Calculated properties

We ran r2SCAN+rVV10 on the (100) surface of Ba3Zr2S7 (I4/mmm) (ending in Ba3Zr2S7 over Ba3Zr2S7) and found that its outer atoms move out from slab middle (Zr) is -0.11 Å and its outer atoms move out from slab middle (Ba) is -0.46 Å.